- Pd₅AuAs in P4/mmm: r2SCAN field gradient Vzz (Au) 5.50 ×10²¹ V/m², field gradient's asymmetry (Au) 0.00, quadrupole coupling size (Au) 72.7 MHz, highest NQR line (Au) 36.3 MHz
- MnFeIr₄Ga₂ in P4/mmm: r2SCAN field gradient Vzz (Ir) -2.08 ×10²¹ V/m², field gradient's asymmetry (Ir) 0.79, quadrupole coupling size (Ir) 41.0 MHz, highest NQR line (Ir) 22.5 MHz
- Sr₃Au₂In₃ in Cmcm: r2SCAN field gradient Vzz (Au) 19.9 ×10²¹ V/m², field gradient's asymmetry (Au) 0.12, quadrupole coupling size (Au) 264 MHz, highest NQR line (Au) 132 MHz
- FeRhIrPd in P4mm: r2SCAN field gradient Vzz (Ir) 2.30 ×10²¹ V/m², field gradient's asymmetry (Ir) 0.00
- Ba₆IrAg₂Au in P2₁/c: r2SCAN field gradient Vzz (Au) -4.33 ×10²¹ V/m², field gradient's asymmetry (Au) 1, quadrupole coupling size (Au) 57.3 MHz, highest NQR line (Au) 33.1 MHz
- CaMg₃Au₄ in P4/mmm: r2SCAN field gradient Vzz (Au) 4.87 ×10²¹ V/m², field gradient's asymmetry (Au) 0.21
- Y₃Mg₃IrCu₂ in P-62m: r2SCAN field gradient Vzz (Ir) 4.59 ×10²¹ V/m², field gradient's asymmetry (Ir) 0.00, quadrupole coupling size (Ir) 90.5 MHz, highest NQR line (Ir) 45.2 MHz
- Li(O₂)₄ in R-3m: r²SCAN+rVV10 field gradient Vzz (Li) -0.10 ×10²¹ V/m², quadrupole coupling size (Li) 0.097 MHz, highest NQR line (Li) 0.048 MHz
- Y₃Au₃Sb₄ in I-43d: r2SCAN field gradient Vzz (Au) 1.32 ×10²¹ V/m², field gradient's asymmetry (Au) 0.00, quadrupole coupling size (Au) 17.4 MHz, highest NQR line (Au) 8.71 MHz
- AuRhF₅ in C2/c: r2SCAN field gradient Vzz (Au) -13.7 ×10²¹ V/m², field gradient's asymmetry (Au) 0.54, quadrupole coupling size (Au) 182 MHz, highest NQR line (Au) 95.1 MHz
- CsYHgF₆ in Imma: r2SCAN field gradient Vzz (Hg) -17.9 ×10²¹ V/m², field gradient's asymmetry (Hg) 0.77, quadrupole coupling size (Hg) 168 MHz, highest NQR line (Hg) 91.7 MHz
- ScPtCu₂ in Pmmn: r2SCAN field gradient Vzz (Pt) 32.7 ×10²¹ V/m², field gradient's asymmetry (Pt) 0.11
- OsAl2 in I4/mmm: r2SCAN field gradient Vzz (Os) -32.4 ×10²¹ V/m², field gradient's asymmetry (Os) 0.00, quadrupole coupling size (Os) 673 MHz, highest NQR line (Os) 337 MHz
- MoAuAl₂ in P4/mmm: r2SCAN field gradient Vzz (Au) 37.4 ×10²¹ V/m², field gradient's asymmetry (Au) 0.00
- Sc₃Pt₂Si₄ in C2/m: r2SCAN field gradient Vzz (Pt) 20.9 ×10²¹ V/m², field gradient's asymmetry (Pt) 0.01
- Sr2Au2In in C2/c: r2SCAN field gradient Vzz (Au) 29.9 ×10²¹ V/m², field gradient's asymmetry (Au) 0.26
- YMg5Ir in Cmcm: r2SCAN field gradient Vzz (Ir) -10.6 ×10²¹ V/m², field gradient's asymmetry (Ir) 0.99, quadrupole coupling size (Ir) 209 MHz, highest NQR line (Ir) 121 MHz
- YPdPt2Ga2 in P-3m1: r2SCAN field gradient Vzz (Pt) 16.0 ×10²¹ V/m², field gradient's asymmetry (Pt) 0.00
- LaIrSi in P21/c: r2SCAN field gradient Vzz (Ir) 48.8 ×10²¹ V/m², field gradient's asymmetry (Ir) 0.31
- Rb₂Y₂USe₆ in C2/m: r²SCAN+rVV10 field gradient Vzz (Rb) -4.48 ×10²¹ V/m², field gradient's asymmetry (Rb) 0.05, quadrupole coupling size (Rb) 14.5 MHz, highest NQR line (Rb) 7.24 MHz, field gradient Vzz (Y) 1.42 ×10²¹ V/m², field gradient's asymmetry (Y) 0.19
- Ba2Ni2In in C2/m: r²SCAN+rVV10 field gradient Vzz (Ba) -5.27 ×10²¹ V/m², field gradient's asymmetry (Ba) 0.55, quadrupole coupling size (Ba) 30.1 MHz, highest NQR line (Ba) 15.8 MHz, field gradient Vzz (Ni) 4.47 ×10²¹ V/m², field gradient's asymmetry (Ni) 0.01
- Sr₂AuZn₃Ge₄ in P-4m2: r2SCAN field gradient Vzz (Au) -7.03 ×10²¹ V/m², field gradient's asymmetry (Au) 0.00
- Au₂Ga₃ in P-3m1: r2SCAN field gradient Vzz (Au) 12.9 ×10²¹ V/m², field gradient's asymmetry (Au) 0.00, quadrupole coupling size (Au) 171 MHz, highest NQR line (Au) 85.5 MHz
- SrPtAg in P2₁/c: r2SCAN field gradient Vzz (Pt) -24.6 ×10²¹ V/m², field gradient's asymmetry (Pt) 0.58
- LaAu₄As in F-43m: r2SCAN field gradient Vzz (Au) -26.1 ×10²¹ V/m², field gradient's asymmetry (Au) 0.00, quadrupole coupling size (Au) 345 MHz, highest NQR line (Au) 173 MHz
- RbAgAuBr₆ in P1: r²SCAN+rVV10 field gradient Vzz (Ag) 1.48 ×10²¹ V/m², field gradient's asymmetry (Ag) 0.44
- Ba8PdGa2 in C2/m: r²SCAN+rVV10 field gradient Vzz (Pd) -3.16 ×10²¹ V/m², field gradient's asymmetry (Pd) 0.28, quadrupole coupling size (Pd) 50.4 MHz, highest NQR line (Pd) 14.9 MHz, field gradient Vzz (Ga) 2.58 ×10²¹ V/m², field gradient's asymmetry (Ga) 0.45
- La₃Pd₃Au in C2/m: r2SCAN field gradient Vzz (Au) 20.8 ×10²¹ V/m², field gradient's asymmetry (Au) 0.95, quadrupole coupling size (Au) 275 MHz, highest NQR line (Au) 157 MHz
- PtTe in R-3m: r²SCAN+rVV10 field gradient Vzz (Pt) 2.98 ×10²¹ V/m², field gradient's asymmetry (Pt) 0.00
- Cu₂HgMnSe₄ in I-42m: r2SCAN field gradient Vzz (Hg) 0.25 ×10²¹ V/m², field gradient's asymmetry (Hg) 0.00
- Ca₅AuZn₄ in P4/mmm: r2SCAN field gradient Vzz (Au) -5.13 ×10²¹ V/m², field gradient's asymmetry (Au) 0.00, quadrupole coupling size (Au) 67.9 MHz, highest NQR line (Au) 33.9 MHz
- KHg₂AlS₄ in I222: r²SCAN+rVV10 field gradient Vzz (Hg) -62.3 ×10²¹ V/m², field gradient's asymmetry (Hg) 0.18